Crystal & System & Method & Computed band gap [eV] & lab value \\
\hline
chlorargyrite (AgCl) & under 2 GPa & HSE06@PBE & 2.34 & AgCl (rock-salt, Fm-3m) at ambient pressure: band gap = 3.2 eV (300 K, indirect) \\
NaCl-type KBr & under 2 GPa & rSCAN & 5.16 & KBr (rock salt, Fm-3m) at ambient pressure: band gap = 7.4 eV (mostly low-temperature values) \\